DFT results

At the DFT-PBEsol level, a neutral Sc vacancy in Sc2ZrPd (space group P4/mmm) (32-atom cell) shows a density of states within about 0.4 eV of the Fermi level of 1.033 states/eV per atom.
At the DFT-PBEsol level, Ag5Cu2 (11-20) (space group R-3m) (5.6-Å-thick slab) shows a surface energy of 1.25 J/m².
According to DFT-r2SCAN, the (110) surface of CaYPt2 (space group Fm-3m) (7.3 Å film) has a work function of 3.17 eV.
According to DFT-PBEsol, Pd2P (space group P31m) has a lattice constant a of 6.400 Å and a lattice constant c of 3.549 Å.
According to SevenNet-l3i5 (machine-learned potential), the In_Si defect (next to 4 C) in Sn2Si3C2Ge3 (space group I-4m2) (1/15 substitution) has a substitution energy of -0.09 eV.
At the DFT-PBEsol level, Cd3Hg2SeTe4 (space group R3m) shows a lowest optical phonon at the zone centre (negative if imaginary) of 16.83 cm⁻¹.
According to rMS-RPBEl, the As_Se defect (site 3 of 4) in TiMo3Se8 (space group Pmm2) (1/16 substitution) (remark: doubtful: it includes the strain energy of another functional's geometry) has a substitution energy of 1.42 eV.
According to DFT-HSE06, the In_Cd defect (site 1 of 3) in MgCd3Hg2Te6 (space group P3m1) (1/9 substitution) (remark: doubtful) has a substitution energy of 1.16 eV.
According to DFT-PBEsol, the Sn_Ga defect (9-fold site) in SrAu6Ga4 (space group P-6m2) (1/12 substitution) has a substitution energy of 0.27 eV.
According to DFT-r2SCAN, the (010) surface of Sc4BBrCl4 (space group C2/m) (5.3 Å film) has a mean distance to the nearest neighbour of 2.415 Å, a distance between the film's outermost nuclei of 4.041 Å and a shortest distance between two atoms of 2.179 Å.
According to HSE12, TiTa2NbMo4 (11-20) (space group R-3m) (11.3-Å-thick slab) has a density of states within about 0.2 eV of the Fermi level of 0.597 states/eV per atom.
According to DFT-PBEsol, the v_Fe^{0} defect in NbFeNiGa (space group F-43m) (32-atom supercell, elemental reference states) (remark: doubtful) has a formation energy of 0.40 eV.